First-principles data

| formula | space group | system | method | result |
|---|---|---|---|---|
| PdTaNbS6 | Cm | - | PBE+D3(BJ) | density of states within about 0.2 eV of the Fermi level 0.161 states/eV per atom |
| trigonal WMoSb2 | P-3m1, No. 164 | - | r2SCAN | largest spin moment on one atom 1.324 μB |
| Sr2ZrSnO6 | Fm-3m | - | MACE-MPA-0 (machine-learned potential) | bulk modulus 148 GPa |
| rutile tungsten(IV) oxide | - | - | revTPSS | density of states within about 0.2 eV of the Fermi level 0.290 states/eV per atom |
| HfTa | Cmmm | - | PBEsol | formation energy 0.16 eV/atom |
| tetragonal PtCoW6 | P4/mmm, No. 123 | - | MACE-MPA-0 (machine-learned potential) | formation energy 0.11 eV/atom |
| HfTa3C4 | Pm-3m | at 5 GPa | PET-OMAD-S (machine-learned potential) | volume 11.0 Å³/atom |
| Ga2Al2B3As7 | I-4m2 | - | PBEsol | hole mass (harmonic mean over directions) 0.188 m_e; shear modulus (Hill average) 58.03 GPa; Young's modulus (Hill average) 143.8 GPa; elastic constant C11 177.1 GPa; elastic constant C12 29.30 GPa |